Calculated properties

| Crystal | Space group | Case | Theory | Remark | Result |
|---|---|---|---|---|---|
| amorphous InGaZnO4 of low density (5.24 g/cm³) | - | O atom (bonded to 2 In and 1 Ga at 1.81 to 2.16 Å), defect-free, quenched sample 2 | HSE06 on r²SCAN geometries | such values missed their lab check; a learned potential made the glass | nuclear quadrupole coupling constant C_Q of ¹⁷O 5.11 MHz |
| reaction Mo(N(CH3)2)4* → Mo(N(CH3)2)3* + N(CH3)2* on Mo(110) precovered with 24.0 B per nm² | - | slab area 1.75 × 10⁻¹⁴ cm² per cell | r²SCAN+rVV10//rev-vdW-DF2 | the same calculation in rev-vdW-DF2 missed its lab check on clean surfaces' barriers; the saddle has no imaginary mode on a rigid slab; the surface itself rearranges; the search may have missed a lower arrangement of the layer; the clean surface's value is doubtful | difference in gas-referenced transition-state energy between the covered and clean surfaces (covered − clean) 0.00 eV |
| diamond cubic elemental silicon | Fd-3m | complex of interstitial C and Sb on a lattice site, charge 0, Cs symmetry, local vibrational mode: the 3rd highest of 3, mostly of atoms other than the defect's C | RPBE at r²SCAN's lattice | - | harmonic vibrational frequency (64-site supercell, single k-point) 530 cm⁻¹ |
| bare TiN(100) versus amorphous SiO2 with 4.1 OH per nm² | - | initial uptake of MoCl5 after the inhibitor 1-hexyne (100 Pa; a layer with a one-molecule gap in each cell wherever it stays), precursor at 10 Pa | transition-state theory on r²SCAN+rVV10 (no better than guessing on published processes) | this method missed its lab check on sticking probabilities; first steps on ideal surfaces, not a film's selectivity; one patch of a glass that a learned potential made; the slab has a lower form; this approach missed its lab check on selectivity; uptake on SiO2 may be too low; uptake on TiN(100) is rough | log₁₀(r(TiN(100))/r(SiO2)), T = 250 °C 1.0; log₁₀(r(TiN(100))/r(SiO2)), T = 400 °C 1.8; log₁₀(r(TiN(100))/r(SiO2)), T = 550 °C 2.2 |
| gas-phase reaction NbCl5 + H2 → NbHCl4 + HCl | - | - | PBE0-D3(BJ) | - | imaginary frequency of the transition state (absolute value) 290 cm⁻¹; transition-state H-H bond length (bond being broken) 1.062 Å; r‡(Nb···Cl), breaking 2.742 Å; internuclear distance of the partially formed Cl-H bond in the activated complex 1.475 Å; internuclear distance of the partially formed Nb-H bond in the activated complex 1.832 Å |
| bare W(110) | - | reaction [C2H3O2]* + HfCpCl3 → Cl* + [C2H3O2]Hf(C5H5)Cl2* (HfCpCl3 = trichloro(cyclopentadienyl)hafnium) at a full inhibitor layer of acetic acid (bound by AcOH → C2H3O2* + ½ H2; 7.4 per nm²), less one molecule per cell,, 1.48 nm² cell, gas at 10 Pa | transition-state theory on rev-vdW-DF2//r²SCAN+rVV10 | not checked against measurements; an unconfirmed saddle; with estimated vibrations | activation energy of the reaction from the adsorbed state, from the local Arrhenius slope at 250 °C 2.46 eV; log10 of the forward rate constant from the adsorbed state (s⁻¹) at 250 °C -11.5; log10 of the forward rate per site in s⁻¹ at 250 °C, ignoring the reverse reaction -22.9 |
| unsupported 6-cation-layer (001) slab cleaved from ferroelectric o-HfO2 (Pca21) | - | spontaneous polarization along c, positive termination takes up 1 OH⁻ and negative termination 1 H⁺, both per 26 Å² | HSE06 on r²SCAN+rVV10 geometries | not checked against measurements | surface energy (mean of both faces, relative to the crystal and free H2O at 0 K) 1.28 J/m2; relative energy ΔE taking the bulk m-phase (P21/c) and isolated H2O at 0 K as zero 420.5 meV per cation; energy of the parent bulk crystal relative to the bulk monoclinic (P21/c) phase 72.4 meV per cation |
| amorphous In-Ga-Zn oxide (In:Ga:Zn = 2:1:3) | - | O atom (bonded to 2 In and 1 Ga; to 1 In, 1 Ga and 1 Zn without the defect; 1.53 Å from the defect) at interstitial H (charge -1; as a hydroxyl; nearest metals Zn at 2.4 Å, Ga at 2.5 Å, In at 2.7 Å, In at 2.7 Å and In at 2.7 Å) | HSE06 on r²SCAN geometries | such values missed their lab check; a learned potential made the glass; metals trap two of the electrons, and in HSE06 such forms are almost never as stable as charge +1; includes a lasting rearrangement of the glass | nuclear quadrupole coupling constant C_Q of ¹⁷O 4.02 MHz |
| amorphous HfO2 between Ti3AlC(001) electrodes | - | O atom (bonded to 1 Al at 1.82 Å, 2 Ti at 1.99 to 2.23 Å and 1 Hf at 2.08 Å; 1.0 Å outside the electrode's outer plane) in a stack | PBEsol ΔSCF on r²SCAN geometries | atoms' shifts narrowly missed their lab check; one small model of the interface; the stack's own moments are left out; the shift's zero is unsure by a few tenths of an eV | O 1s XPS chemical shift referenced to the average binding energy of amorphous HfO2 sites 3 to 5.5 Å from the metal -0.25 eV; O 1s ΔBE (initial state only, vs. the a-HfO2 average taken 3–5.5 Å from the metal) -0.02 eV; final-state screening component of the O 1s XPS shift relative to the mean line 3–5.5 Å into the amorphous HfO2 from the metal -0.23 eV |
| cleavage of hydrogen from surface-bound (CH3)3CNH2, with (CH3)3CNH and H both staying adsorbed, on Mo3Si(110) terminated by silicon | - | - | r²SCAN+rVV10//rev-vdW-DF2 | the same calculation in rev-vdW-DF2 missed its lab check | activation energy from the adsorbed reactant 1.35 eV; apparent activation barrier, referenced to the gas-phase reactant 0.03 eV |
| cubic indium sesquioxide | - | Li substitutional on In, charge -1, spin 1/2, on the In site with 6 O at a mean 2.19 Å, about C1 symmetry, nucleus: O with 3 In at 2.17 to 2.28 Å, with the most spin | DFT-HSE06 | this charge is never the stable one | site-projected net spin of p character (PAW sphere) 0.689 electrons |
| gas-phase reaction TiEt(OMe)3 → Ti(OMe)3 + Et | - | - | PBE0-D3(BJ) | - | Ti-C internuclear distance to the outgoing ligand in the undissociated reactant 2.080 Å; total WMBO to the leaving ligand 0.85; relaxed force constant of the bond that breaks 191 N/m; q_Bader(leaving ligand) in the reactant -0.44 e; De to unrelaxed fragments 276 kJ mol⁻¹ |